formula & space group & theory & volume [Å³ per atom] \\
\hline
Mg$_3$SbAs & P3m1, trigonal & HSE06+D3 & 22 \\